| Crystal | Case | Theory | Remark | O 1s binding energy shift in the initial-state approximation, relative to the O mean in the pristine film [eV] | Initial-state contribution to the O 1s binding energy shift, referenced to the same atom with no defect present [eV] |
|---|---|---|---|---|---|
| amorphous InGaZnO4 | O atom (bonded to 2 Ga and 1 Zn; 3.03 Å from the defect) at an O vacancy (charge 0; the missing O was bonded to 1 In, 2 Ga and 1 Zn; nearest metals Ga at 1.5 Å, Ga at 1.7 Å, Zn at 2.2 Å, In at 2.4 Å and Ga at 3.5 Å) | r2SCAN | not checked against measurements; a learned potential made the glass; with the core hole its sign may differ | -0.29 | -0.14 |